alpha-quartz SiO2 [P3_221], bismuth replacing silicon (Bi_{Si}) by DFT-r2SCAN → Bader charge of the Bi atom in charge state +1 2.58 e, Bader charge of the Bi atom in charge state -1 2.02 e, Bader charge of the Bi atom in charge state -3 1.62 e
2H-MoS2, bismuth replacing molybdenum (Bi_{Mo}) by r2SCAN+rVV10 → Bader charge of the Bi atom in charge state +1 1.31 e, Bader charge of the Bi atom in charge state 0 1.31 e, Bader charge of the Bi atom in charge state -2 1.25 e, Bader charge of the Bi atom in charge state -3 1.22 e
HfO2 [Pca2_1], bismuth replacing hafnium (Bi_{Hf}) by DFT-r2SCAN → Bader charge of the Bi atom in charge state +1 2.63 e, Bader charge of the Bi atom in charge state -1 2.04 e
zircon (ZrSiO4), bismuth replacing zirconium (Bi_{Zr}) by DFT-r2SCAN → Bader charge of the Bi atom in charge state +1 2.77 e, Bader charge of the Bi atom in charge state 0 2.43 e, Bader charge of the Bi atom in charge state -1 2.16 e